Simulation summary

VTaNb4C2N4 (Cm); DFT-r2SCAN; mass density 8.838 g cm⁻³; nearest-neighbor distance averaged over all atoms 2.206 Å; cell parameter a 5.908 Å; lattice constant b 5.667 Å; c lattice constant 7.814 Å; conventional unit cell angle β 100.9 degrees
Bi2SeS2 (Pm); PBE+D3(BJ); mass density 7.046 g cm⁻³; nearest-neighbor distance averaged over all atoms 2.796 Å; cell parameter a 7.020 Å; lattice constant b 4.057 Å; c lattice constant 9.567 Å; conventional unit cell angle β 103.9 degrees
RuIrSe4 (P21/c); DFT-PBEsol; mass density 9.589 g cm⁻³; nearest-neighbor distance averaged over all atoms 2.452 Å; cell parameter a 5.951 Å; lattice constant b 5.955 Å; c lattice constant 5.954 Å; conventional unit cell angle β 90.01 degrees
Rb2KF3 (C2/c); DFT-PBEsol; mass density 3.526 g cm⁻³; nearest-neighbor distance averaged over all atoms 2.716 Å; cell parameter a 6.759 Å; lattice constant b 11.70 Å; c lattice constant 6.742 Å; conventional unit cell angle β 109.4 degrees
In3Sb3SeTe2S6 (Cm); PBE+D3(BJ); mass density 5.439 g cm⁻³; nearest-neighbor distance averaged over all atoms 2.688 Å; cell parameter a 20.59 Å; lattice constant b 3.949 Å; c lattice constant 10.46 Å; conventional unit cell angle β 117.4 degrees
Ga4AsN3 (P-43m); DFT-PBEsol; mass density 5.946 g cm⁻³; nearest-neighbor distance averaged over all atoms 2.053 Å; cell parameter a 4.799 Å; mean interatomic distance between arsenic and its 4 nearest neighbouring atoms 2.272 Å; mean interatomic distance between nitrogen and its 4 nearest neighbouring atoms 2.022 Å
Zn3SiGe2N6 (C2/m); DFT-PBEsol; mass density 6.821 g cm⁻³; nearest-neighbor distance averaged over all atoms 2.009 Å; cell parameter a 5.048 Å; lattice constant b 8.745 Å; c lattice constant 5.276 Å; conventional unit cell angle β 108.5 degrees
ZrGe2Si3N8 (C2/m); DFT-PBE; mass density 5.115 g cm⁻³; nearest-neighbor distance averaged over all atoms 1.876 Å; cell parameter a 10.10 Å; lattice constant b 5.815 Å; c lattice constant 5.843 Å; conventional unit cell angle β 125.1 degrees